DFT results

- fluorinated m-HfO2(-111) with 18.3 F/nm², ligand transfer F* + SiCl4 → Cl* + SiFCl3, which hands Cl to a top Hf atom (originally bonded to 5 F and 3 O), 1.31 nm² cell: transition-state theory on RPBE//r²SCAN+rVV10 (remark: r2SCAN+rVV10 missed its lab check on barriers; the starting site has a lower form; the surface is metastable, as it has a lower form) log10 of the pseudo-first-order rate constant in s⁻¹ per free site, from the gas at 1 Torr and 150 °C -23.9, log10 of the pseudo-first-order rate constant in s⁻¹ per free site, from the gas at 1 Torr and 250 °C -19.3, log10 of the pseudo-first-order rate constant in s⁻¹ per free site, from the gas at 1 Torr and 350 °C -16.1
- fluorinated α-Al2O3(0001), with 15.3 F per nm², ligand transfer F* + AlCl(CH3)2 → CH3* + AlFCl(CH3), which hands CH3 to a top Al atom (originally bonded to 3 O and 3 F), 1.37 nm² cell: transition-state theory on r²SCAN+rVV10 (remark: this method missed its lab check on barriers; a surface atom is also pulled from its site; the products lie above the transition state) log10 of the pseudo-first-order rate constant in s⁻¹ per free site, from the gas at 1 Torr and 150 °C -16.3, log10 of the pseudo-first-order rate constant in s⁻¹ per free site, from the gas at 1 Torr and 250 °C -13.1, log10 of the pseudo-first-order rate constant in s⁻¹ per free site, from the gas at 1 Torr and 350 °C -11.0, log10 of the surface reaction rate constant in s⁻¹ at 150 °C, from the adsorbed state -8.1, log10 of the surface reaction rate constant in s⁻¹ at 250 °C, from the adsorbed state -4.2, log10 of the surface reaction rate constant in s⁻¹ at 350 °C, from the adsorbed state -1.6
- Cl/Si(001)-(2×1), Cl-covered everywhere but the reaction site, reaction Ge2H6(g) → GeH3* + GeH3* (dissociative adsorption) at the two atoms of one dimer (bare Si and bare Si), 2.36 nm² cell: transition-state theory on HSE06-D3(BJ)//r²SCAN+rVV10 (remark: r2SCAN+rVV10 missed its lab check on barriers; a lower path may exist) lg(r/s⁻¹) per free surface site, gas → TS, 1 Torr, 400 °C 2.1, lg(r/s⁻¹) per free surface site, gas → TS, 1 Torr, 600 °C 2.1, lg(r/s⁻¹) per free surface site, gas → TS, 1 Torr, 800 °C 2.1, lg(r/s⁻¹) per free surface site, gas → TS, 1 Torr, 1000 °C 2.2, log10 of the surface reaction rate constant in s⁻¹, starting from the adsorbed state, at 400 °C 6.5, log10 of the surface reaction rate constant in s⁻¹, starting from the adsorbed state, at 600 °C 8.0
- low-cristobalite SiO2(101) carrying 4.9 single silanol (≡Si–OH) sites per nm², etch step (*O)2SiF2 + HBr(g) → (*O)SiBrF2 + *OH (HBr breaking the Si-O back bond; once the site has reacted with 1 HF), 1.63 nm² cell: transition-state theory on HSE06-D3(BJ)//r²SCAN+rVV10 (remark: r2SCAN+rVV10 missed its lab check on barriers) common logarithm of the rate in s⁻¹ per empty site for crossing the barrier from the gas at 1 Torr and 25 °C -17.2, common logarithm of the rate in s⁻¹ per empty site for crossing the barrier from the gas at 1 Torr and 250 °C -9.0, common logarithm of the rate in s⁻¹ per empty site for crossing the barrier from the gas at 1 Torr and 600 °C -4.6, log10 k (k in s⁻¹, reaction from the adsorbed state, 25 °C) -14.3, log10 k (k in s⁻¹, reaction from the adsorbed state, 250 °C) -3.0, log10 k (k in s⁻¹, reaction from the adsorbed state, 600 °C) 2.9
- clean Ge(001)-2×1, reaction SiH2Cl2(g) → SiHCl2* + H* (dissociative adsorption) at the two atoms of one dimer (bare Ge and bare Ge), 2.56 nm² cell: transition-state theory on HSE06-D3(BJ)//r²SCAN+rVV10 (remark: r2SCAN+rVV10 missed its lab check on barriers) lg(r/s⁻¹) per free surface site, gas → TS, 1 Torr, 300 °C 0.9, lg(r/s⁻¹) per free surface site, gas → TS, 1 Torr, 400 °C 0.9, lg(r/s⁻¹) per free surface site, gas → TS, 1 Torr, 500 °C 1.0, log10 of the surface reaction rate constant in s⁻¹, starting from the adsorbed state, at 300 °C 6.9, log10 of the surface reaction rate constant in s⁻¹, starting from the adsorbed state, at 400 °C 7.6, log10 of the surface reaction rate constant in s⁻¹, starting from the adsorbed state, at 500 °C 8.1
- zinc-blende ZnS(110), with one H2S for each top Zn, a third of them split into SH and H, reaction S-H* + MoO2Cl2 → S-MoO2Cl* + HCl (first ligand exchange), 1.22 nm² cell: transition-state theory on ωB97M-V//r²SCAN+rVV10 (remark: r2SCAN+rVV10 missed its lab check on barriers; the reference surface relaxed to a lower form) lg(r/s⁻¹) per free surface site, gas → TS, 1 Torr, 100 °C -0.1, lg(r/s⁻¹) per free surface site, gas → TS, 1 Torr, 200 °C 0.0, lg(r/s⁻¹) per free surface site, gas → TS, 1 Torr, 300 °C 0.1, lg(r/s⁻¹) per free surface site, gas → TS, 1 Torr, 400 °C 0.2, log10 of the surface reaction rate constant in s⁻¹, starting from the adsorbed state, at 100 °C 1.4, log10 of the surface reaction rate constant in s⁻¹, starting from the adsorbed state, at 200 °C 3.8
- stepped 4H-SiC(0001) surface with bilayer steps, H-terminated except at the reaction site, reaction H(g) + F* → HF(g) (abstraction by a radical) at a surface C atom at a step's edge, a neighbouring C bears H, 2.62 nm² cell: transition-state theory on ωB97M-V//r²SCAN+rVV10 with a CCSD(T) cluster correction (remark: r2SCAN+rVV10 missed its lab check on barriers; a barrierless path may exist) lg(r/s⁻¹) per free surface site, gas → TS, 1 Torr, 1100 °C 2.6, lg(r/s⁻¹) per free surface site, gas → TS, 1 Torr, 1350 °C 3.1, lg(r/s⁻¹) per free surface site, gas → TS, 1 Torr, 1600 °C 3.5
- ZrO2(-111) (monoclinic phase, bare surface), etch step *Zr + *OH + HCl(g) → *Zr-Cl + H2O(g) (HCl turning OH into H2O; once the site has reacted with 1 HCl), 1.33 nm² cell: transition-state theory on RPBE//r²SCAN+rVV10 (remark: not checked against measurements; the products lie above the transition state) log10 of the pseudo-first-order rate constant in s⁻¹ per free site, from the gas at 1 Torr and 600 °C 2.2
- Cl-passivated Si(001)-(2×1), reaction Si2H6(g) + Cl* → SiH3* + SiH3Cl(g) (exchange with a surface group; the two bonds swap partners) at a surface Ge atom next to Si, 2.36 nm² cell: transition-state theory on rev-vdW-DF2//r²SCAN+rVV10 (remark: not checked against measurements) lg(r/s⁻¹) per free surface site, gas → TS, 1 Torr, 400 °C -12.6, lg(r/s⁻¹) per free surface site, gas → TS, 1 Torr, 600 °C -9.4, lg(r/s⁻¹) per free surface site, gas → TS, 1 Torr, 800 °C -7.3, lg(r/s⁻¹) per free surface site, gas → TS, 1 Torr, 1000 °C -5.8, log10 of the surface reaction rate constant in s⁻¹, starting from the adsorbed state, at 400 °C -4.2
- H-terminated Si(001)-(2×1) apart from the reaction site, with one subsurface Ga atom directly below the reaction site, reaction SiHCl3(g) → SiHCl2* + Cl* (dissociative adsorption) at the two atoms of one dimer (bare Si and bare Si), 2.36 nm² cell: transition-state theory on r²SCAN+rVV10 (remark: this method missed its lab check on barriers) lg(r/s⁻¹) per free surface site, gas → TS, 1 Torr, 400 °C 0.0, lg(r/s⁻¹) per free surface site, gas → TS, 1 Torr, 600 °C 0.4, lg(r/s⁻¹) per free surface site, gas → TS, 1 Torr, 800 °C 0.7, lg(r/s⁻¹) per free surface site, gas → TS, 1 Torr, 1000 °C 0.9, log10 of the surface reaction rate constant in s⁻¹, starting from the adsorbed state, at 400 °C 8.6, log10 of the surface reaction rate constant in s⁻¹, starting from the adsorbed state, at 600 °C 9.4
- monolayer MoS2, with one top S in 16 missing, etch step NF3(g) → F (on 2 Mo) + NF2 (near the surface, with no covalent bond to it) (NF3 breaking its N-F bond), 1.40 nm² cell: transition-state theory on r²SCAN+rVV10 (remark: not checked against measurements; the path was followed in a higher electronic state) common logarithm of the rate in s⁻¹ per empty site for crossing the barrier from the gas at 1 Torr and 25 °C 1.3, common logarithm of the rate in s⁻¹ per empty site for crossing the barrier from the gas at 1 Torr and 250 °C 1.9, common logarithm of the rate in s⁻¹ per empty site for crossing the barrier from the gas at 1 Torr and 600 °C 2.5, log10 k (k in s⁻¹, reaction from the adsorbed state, 25 °C) 8.2, log10 k (k in s⁻¹, reaction from the adsorbed state, 250 °C) 9.9
- bare MgO(100), etch step *Mg + *OH + HBr(g) → *Mg-Br + H2O(g) (HBr turning OH into H2O; once the site has reacted with 1 HBr), 1.41 nm² cell: transition-state theory on HSE06-D3(BJ)//r²SCAN+rVV10 (remark: not checked against measurements; a barrierless path may exist; the products lie above the transition state) common logarithm of the rate in s⁻¹ per empty site for crossing the barrier from the gas at 1 Torr and 250 °C 0.7, common logarithm of the rate in s⁻¹ per empty site for crossing the barrier from the gas at 1 Torr and 600 °C 1.7, log10 k (k in s⁻¹, reaction from the adsorbed state, 25 °C) -3.4, log10 k (k in s⁻¹, reaction from the adsorbed state, 250 °C) 3.7, log10 k (k in s⁻¹, reaction from the adsorbed state, 600 °C) 7.4